CaGaGeH (space group P3m1) | PBE | total magnetic moment per atom 0.00 μB per atom
AlGeTe (space group R-3m) | vdW-DF3-opt2 | total magnetic moment per atom 0.00 μB per atom
Ga4Cu2Mo (space group I4/mmm) | r2SCAN | total magnetic moment per atom 0.00 μB per atom
Ti3La2BaO10 (space group Cmcm) | r2SCAN | total magnetic moment per atom 0.00 μB per atom